Task: estimate the PBEsol result for Ti4Ta4C7N in Fdd2 (far pair).
Answer: D(E) averaged from about 0.4 eV below to about 0.4 eV above EF 0.296 states/eV per atom

Q: What does SOGGA give for Pd3La3Ge in Imm2 (remark: doubtful: it includes the strain energy of another functional's geometry)?
A: The E_f is -0.76 eV/atom.

Q: What does PBEsol give for a (010)-oriented surface of Pd11V in Cmmm (t_film = 11.6 Å)?
A: The calculated band gap Eg is 0.00 eV.

Task: estimate the r2SCAN result for the (11-20) surface of CsYMnBr6 in P312 (7.0 Å film).
Answer: magnetic moment per atom 0.56 μB per atom